DFT results

[RPBE-D3//r2SCAN+rVV10] HF adsorbate on NH2-modified α-cristobalite SiO2(101) (NH2: 4.9 nm⁻²), adsorbed as the whole molecule, 0.61 per square nanometre (remark: not checked against measurements; the surface is metastable, as it has a lower form): adsorption energy (negative if bound) = -0.60 eV
[ωB97M-V//r2SCAN+rVV10] NH3 adsorbed on CH3-terminated Si(111), with one CH3 on each top Si atom, adsorbed as the whole molecule, 0.87 per square nanometre (remark: not checked against measurements): adsorption energy (negative if bound) = -0.14 eV